Calculated properties

formula  space group  system  functional  remark  principal HFCC A(⁷³Ge), smallest in magnitude [MHz]  germanium-73 hyperfine tensor eigenvalue with the middle absolute value [MHz]  largest-magnitude principal value of the ⁷³Ge hyperfine tensor [MHz]
zinc-blende SiGe  F-43m  S on Si's site, an ordered alloy, charge +1, spin 1/2, about Td symmetry, nucleus: Ge with 4 Si at 2.40 to 2.41 Å, 3.83 Å from the atom with the most spin, mean of 12 alike  HSE06  the isotropic part lacks core polarization  -7.06  -7.35  -8.19